Computed values

trigonal ZrS2 [P-3m1], 1T polytype, shear on the (0001) plane along [1-100], all other stress components relaxed
functional: r2SCAN+rVV10
remark: the indices depend on the axes' setting, which may be turned 180° about c from the usual one
shear modulus (at small strain): 10 GPa

hexagonal Hf [P63/mmc], under (0001)[1-100] shear, all other stress components relaxed
functional: r²SCAN
shear modulus (at small strain): 62 GPa

cubic Ni [Fm-3m], under (110)[001] shear, all other stress components relaxed
functional: GGA-PBEsol
shear modulus (at small strain): 151 GPa